Computed values

trigonal CsAgAuSb in P3$_{2}$12 / HSE06 / ΔE$_{f}$: -0.32 eV/atom
orthorhombic NO$_{2}$Cl in P2$_{1}$2$_{1}$2$_{1}$ / r²SCAN+D4 / ΔE$_{f}$: -0.17 eV/atom
tetragonal LiOsWO$_{6}$ in P4$_{2}$nm / r²SCAN+rVV10 / volumetric mass density: 8.19 g/cc / E$_{hull}$ (compound itself excluded from the hull): 34 meV per atom / cohesion energy: 5.84 eV/atom
La2CoTiO6 in P21/c / r²SCAN+U / ΔE$_{f}$: -3.25 eV/atom
orthorhombic Cs$_{3}$BAs$_{2}$ in Immm / PBE / magnetic moment per atom: 0.00 μB per atom
cubic AgAl$_{5}$S$_{8}$ in F-43m / PBEsol / volumetric mass density: 3.25 g/cc; vs expt.: Ag0.5Al2.5S4 (alloy, spinel, Fd-3m): density = 3.26 g/cm³ (X-ray density)
BiF2HO in P1, No. 1 / HSE06 / calculated bandgap: 5.48 eV
orthorhombic KMnCl$_{3}$ in Pnma, double counting: following, kelvin: 600 / PBEsol+DMFT at 600 K / magnetic-ion character at the poorer band edge in DMFT, set to 0 if gapless or if a wide band determines the gap: 46 % / DMFT lasting moment m averaged over the Mn sites: 4.9 μ_B
tetragonal KICl$_{2}$ in P4/mmm / HSE06 / calculated bandgap: 2.11 eV
monoclinic CsRuNb$_{2}$S$_{3}$ in Pm / r²SCAN+rVV10 / volumetric mass density: 5.11 g/cc / E$_{hull}$ (compound itself excluded from the hull): 139 meV per atom / cohesion energy: 5.38 eV/atom
KNiRuF7 in Imma / r2SCAN / largest altermagnetic band splitting: 0.23 eV / mean altermagnetic band splitting: 0.035 eV / energy by which the lowest altermagnetic ordering is favored over its best non-AM competitor: 0.1 meV per magnetic atom
rhombohedral W$_{2}$Be$_{10}$C$_{7}$ in R3m / r2SCAN / volumetric mass density: 6.35 g/cc / E$_{hull}$ (compound itself excluded from the hull): 46 meV per atom / cohesion energy: 5.86 eV/atom / total DOS at the Fermi energy: 0.11 per eV per atom
hexagonal Sr$_{3}$MnN$_{3}$ in P6$_{3}$/m / r2SCAN / volumetric mass density: 4.49 g/cc / E$_{hull}$ (compound itself excluded from the hull): -35 meV per atom / cohesion energy: 4.17 eV/atom / total DOS at the Fermi energy: 0.45 per eV per atom
Ba2CoO6Ta in C2/m, No. 12, element: Co / r²SCAN+U / principal EFG component V$_{zz}$ at Co: 13.46 10²¹ V/m² / field-gradient asymmetry (V$_{xx}$ − V$_{yy}$)/V$_{zz}$ at the Co nucleus: 0.03 / C$_{Q}$(⁵⁹Co): 136.65 MHz / position of the highest-frequency line in the Co-59 NQR spectrum: 29.28 MHz
orthorhombic Ho$_{4}$OsZn$_{3}$ in Cmmm / r2SCAN / V/N: 21.3 Å³ per atom
rhombohedral Ca$_{2}$CrReO$_{6}$ in R-3 / r²SCAN+rVV10 / ΔE$_{f}$: -2.64 eV/atom
Ba2O6RuSc in I4/mmm, No. 139 / r2SCAN / ΔE$_{f}$: -2.76 eV/atom
trigonal Cs$_{2}$LiMoCl$_{6}$ in P-3m1 / r²SCAN+U+rVV10 / V/N: 27.1 Å³ per atom
LiMnCrF6 in P42nm / r²SCAN+U / largest altermagnetic band splitting: 0.22 eV / mean altermagnetic band splitting: 0.040 eV / energy by which the lowest altermagnetic ordering is favored over its best non-AM competitor: 0.5 meV per magnetic atom
KSrBiF6 in P3 / HSE06 with spin-orbit coupling / minimum direct gap minus fundamental gap from HSE06 with spin-orbit coupling: 0.17 eV / HSE06 energy gap without minus with spin-orbit interaction: 1.08 eV
orthorhombic ZrPdSb in Pnma / r2SCAN / calculated bandgap: 0.00 eV
orthorhombic Rb$_{2}$Ni$_{3}$Se$_{4}$ in Fmmm / r²SCAN+rVV10 / ΔE$_{f}$: -0.75 eV/atom
tetragonal Mn$_{2}$FeCl$_{6}$ in P4$_{2}$/mnm / r²SCAN+U+rVV10 / maximum atomic magnetic moment μ$_{max}$: 4.47 μ_B / magnetization: 0.00 T / energy by which FM order is favored over the best competing order: -36 meV per magnetic atom
Os2TiAl in Fm-3m / r2SCAN / magnetic moment per atom: 0.00 μB per atom
orthorhombic MnRh$_{3}$Ti$_{2}$Te$_{3}$ in Imm2 / r2SCAN / magnetic moment per atom: 0.66 μB per atom
cubic MgPo in F-43m / r²SCAN+rVV10 / V/N: 36.4 Å³ per atom
triclinic Ba$_{4}$CrF$_{10}$ in P-1 / r²SCAN+U (remark: the magnetic order is undecided) / magnetic moment per atom: 0.27 μB per atom
CsCuSnAs2 in I-4m2 / r²SCAN+rVV10 / ΔE$_{f}$: -0.29 eV/atom
tetragonal FeSc$_{2}$O$_{4}$ in I4$_{1}$/amd / r²SCAN+U / volumetric mass density: 4.10 g/cc / E$_{hull}$ (compound itself excluded from the hull): 41 meV per atom
tetragonal CeAlSi in I4$_{1}$md / r2SCAN / magnetic moment per atom: 0.00 μB per atom
trigonal CsMnTiBr$_{6}$ in P312 / r²SCAN+U+rVV10 / ΔE$_{f}$: -1.50 eV/atom
B1 ScN / HSE06 / calculated minimum direct band gap: 2.00 eV / volumetric mass density: 4.33 g/cc; vs expt.: smallest direct gap = 2.1 eV (rock-salt), density = 4.2 g/cm³